Simulation summary

Compound; System; Method; Remark; Quadrupole coupling C_Q of ¹⁷O [MHz]
amorphous InGaZnO4 of low density (5.24 g/cm³); "O atom (bonded to 2 In and 1 Zn; 3.13 Å from the defect) at an O vacancy holding one H (charge -1; as H on metal; the missing O was bonded to 2 In and 1 Zn; nearest metals In at 1.6 Å, In at 1.8 Å, Zn at 2.2 Å, Zn at 2.6 Å and In at 3.4 Å)"; LAK on r2SCAN geometries; "such values missed their lab check; a learned potential made the glass; metals trap two of the electrons, and in HSE06 such forms are almost never as stable as charge +1"; 5.14